Simulation summary

a-InGaZnO4 (low density, 5.53 g/cc), O atom (of a hydroxyl; neighbours In at 2.06 Å (which has 5 O), In at 2.10 Å (6 O); H at 0.988 Å; 0.99 Å from the defect) at interstitial H (charge +1; as a hydroxyl; nearest metals In at 2.6 Å, In at 2.6 Å, Ga at 2.8 Å, Zn at 3.1 Å and In at 3.1 Å), broadened by 1 eV, energy scale aligned to the experimental peak of ZnO by r²SCAN with half a core hole (remark: such values missed their lab check; a learned potential made the glass; includes a lasting rearrangement of the glass) -> photon energy at which the O K-edge absorption cross section first reaches 0.25 Mb 532.97 eV, O K-edge absorption centroid position in the 528–548 eV window 540.16 eV, oxygen K-edge absorption peak energy (1st of 3 peaks) 535.3 eV, E_peak (O K-edge XAS, 2nd of 3 peaks) 540.7 eV, E_peak (O K-edge absorption, peak 3 of 3) 546.5 eV
amorphous oxide with a metal composition of In:Ga:Zn = 1:4:1, mean spectrum of 8 random O atoms, quenched structure 5, no defects, broadening of 1 eV, energy axis shifted so the ZnO peak matches experiment by r²SCAN with half a core hole (remark: such values missed their lab check; a learned potential made the glass) -> photon energy at which the O K-edge absorption cross section first reaches 0.25 Mb 532.38 eV, O K-edge absorption centroid position in the 528–548 eV window 538.95 eV, O K-edge NEXAFS peak energy (sole peak) 535.8 eV
a-Ga2O3, O atom (neighbours Ga at 1.85 Å (which has 4 O), Ga at 1.88 Å (5 O), Ga at 2.01 Å (5 O)), quenched structure 8, no defects, broadening of 1 eV, energy axis shifted so the ZnO peak matches experiment by r²SCAN with half a core hole (remark: such values missed their lab check; a learned potential made the glass) -> photon energy at which the O K-edge absorption cross section first reaches 0.25 Mb 533.34 eV, O K-edge absorption centroid position in the 528–548 eV window 539.06 eV, oxygen K-edge absorption peak energy (1st of 2 peaks) 536.0 eV, E_peak (O K-edge XAS, 2nd of 2 peaks) 539.8 eV
amorphous In-Zn-O with In:Zn = 2:1, O atom (neighbours Zn at 2.05 Å (which has 4 O), In at 2.14 Å (5 O), In at 2.23 Å (6 O), In at 2.25 Å (5 O)), quenched structure 2, no defects, broadening of 1 eV, energy axis shifted so the ZnO peak matches experiment by LAK with a full core hole on r²SCAN geometries (remark: such values missed their lab check; a learned potential made the glass) -> photon energy at which the O K-edge absorption cross section first reaches 0.25 Mb 531.71 eV, O K-edge absorption centroid position in the 528–548 eV window 537.89 eV, O K-edge NEXAFS peak energy (sole peak) 533.9 eV
amorphous oxide with a metal composition of In:Ga:Zn = 2:3:1, O atom (neighbours Ga at 1.91 Å (which has 5 O), Ga at 1.92 Å (6 O), Ga at 1.96 Å (6 O)), quenched structure 4, no defects, broadening of 1 eV, energy axis shifted so the ZnO peak matches experiment by r²SCAN with a full core hole (remark: such values missed their lab check; a learned potential made the glass) -> photon energy at which the O K-edge absorption cross section first reaches 0.25 Mb 532.88 eV, O K-edge absorption centroid position in the 528–548 eV window 538.99 eV, oxygen K-edge absorption peak energy (1st of 3 peaks) 534.5 eV, E_peak (O K-edge XAS, 2nd of 3 peaks) 538.9 eV, E_peak (O K-edge absorption, peak 3 of 3) 541.7 eV
amorphous Ga-Zn-O with Ga:Zn = 2:1, O atom (neighbours Zn at 1.81 Å (which has 4 O), Zn at 1.84 Å (4 O), Zn at 1.91 Å (5 O)), quenched structure 2, no defects, broadening of 1 eV, energy axis shifted so the ZnO peak matches experiment by r²SCAN with half a core hole (remark: such values missed their lab check; a learned potential made the glass) -> photon energy at which the O K-edge absorption cross section first reaches 0.25 Mb 531.48 eV, O K-edge absorption centroid position in the 528–548 eV window 539.46 eV, oxygen K-edge absorption peak energy (1st of 4 peaks) 534.9 eV, E_peak (O K-edge XAS, 2nd of 4 peaks) 537.4 eV, E_peak (O K-edge absorption, peak 3 of 4) 539.4 eV, O K-edge XAS peak position (4th of 4 peaks) 545.4 eV
amorphous In-Ga-O with In:Ga = 1:5, O atom (neighbours Ga at 1.94 Å (which has 3 O), Ga at 1.94 Å (5 O), In at 2.12 Å (6 O); 3.54 Å from the defect) at an O vacancy (charge 0; the missing O was bonded to 3 Ga; nearest metals Ga at 1.9 Å, Ga at 2.2 Å, Ga at 2.4 Å, Ga at 2.6 Å and Ga at 3.9 Å), broadened by 1 eV, energy scale aligned to the experimental peak of ZnO by r²SCAN with a full core hole (remark: such values missed their lab check; a learned potential made the glass) -> photon energy at which the O K-edge absorption cross section first reaches 0.25 Mb 531.62 eV, O K-edge absorption centroid position in the 528–548 eV window 538.60 eV, oxygen K-edge absorption peak energy (1st of 3 peaks) 533.5 eV, E_peak (O K-edge XAS, 2nd of 3 peaks) 537.1 eV, E_peak (O K-edge absorption, peak 3 of 3) 539.5 eV
amorphous In-Ga-Zn oxide (In:Ga:Zn = 2:1:2), O atom (neighbours Ga at 1.88 Å (which has 5 O), Zn at 2.04 Å (4 O), In at 2.18 Å (4 O), In at 2.25 Å (6 O); 2.43 Å from the defect) at an O vacancy (charge +2; the missing O was bonded to 2 In and 1 Zn; nearest metals In at 1.7 Å, In at 2.4 Å, Zn at 2.8 Å, Ga at 3.1 Å and Zn at 3.5 Å), 1 eV broadening, energy scale calibrated to ZnO's measured peak by r²SCAN with half a core hole (remark: such values missed their lab check; a learned potential made the glass) -> photon energy at which the O K-edge absorption cross section first reaches 0.25 Mb 532.04 eV, O K-edge absorption centroid position in the 528–548 eV window 538.56 eV, oxygen K-edge absorption peak energy (1st of 2 peaks) 534.4 eV, E_peak (O K-edge XAS, 2nd of 2 peaks) 537.6 eV
amorphous Ga-Zn oxide (Ga:Zn = 1:1), O atom (neighbours Ga at 1.84 Å (which has 4 O), Zn at 1.90 Å (4 O), Zn at 1.94 Å (4 O)), defect-free, quenched sample 8, 1 eV broadening, energy scale calibrated to ZnO's measured peak by r²SCAN with half a core hole (remark: such values missed their lab check; a learned potential made the glass) -> photon energy at which the O K-edge absorption cross section first reaches 0.25 Mb 532.19 eV, O K-edge absorption centroid position in the 528–548 eV window 538.94 eV, oxygen K-edge absorption peak energy (1st of 2 peaks) 536.6 eV, E_peak (O K-edge XAS, 2nd of 2 peaks) 543.1 eV
amorphous oxide with a metal composition of In:Ga:Zn = 2:1:3, O atom (neighbours Zn at 2.04 Å (which has 4 O), Ga at 2.06 Å (5 O), In at 2.08 Å (6 O), Zn at 2.13 Å (5 O)), quenched structure 6, no defects, broadening of 1 eV, energy axis shifted so the ZnO peak matches experiment by LAK with a full core hole on r²SCAN geometries (remark: such values missed their lab check; a learned potential made the glass) -> photon energy at which the O K-edge absorption cross section first reaches 0.25 Mb 531.71 eV, O K-edge absorption centroid position in the 528–548 eV window 538.24 eV, oxygen K-edge absorption peak energy (1st of 2 peaks) 536.0 eV, E_peak (O K-edge XAS, 2nd of 2 peaks) 539.6 eV
amorphous In-Ga-O with In:Ga = 1:1, O atom (neighbours Ga at 1.91 Å (which has 5 O), In at 2.08 Å (5 O), In at 2.13 Å (5 O)), quenched structure 5, no defects, broadening of 1 eV, energy axis shifted so the ZnO peak matches experiment by LAK with a full core hole on r²SCAN geometries (remark: such values missed their lab check; a learned potential made the glass) -> photon energy at which the O K-edge absorption cross section first reaches 0.25 Mb 531.44 eV, O K-edge absorption centroid position in the 528–548 eV window 538.54 eV, oxygen K-edge absorption peak energy (1st of 3 peaks) 533.4 eV, E_peak (O K-edge XAS, 2nd of 3 peaks) 535.8 eV, E_peak (O K-edge absorption, peak 3 of 3) 540.9 eV